DFT results

Task: estimate the MACE-MPA-0+D3(BJ) (machine-learned potential) result for BeZn3SeTe3 (Amm2).
Answer: bulk modulus K 58 GPa

Q: What does MACE-MPA-0+D3(BJ) (machine-learned potential) give for LiZrRhSi (F-43m)?
A: The bulk modulus K is 217 GPa.

Task: estimate the SevenNet-l3i5 (machine-learned potential) result for Ba4SiGe3 (Cm).
Answer: bulk modulus K 23 GPa

Q: What does SevenNet-l3i5+D3(BJ) (machine-learned potential) give for Al3BAs4 (Cm)?
A: The bulk modulus K is 69 GPa.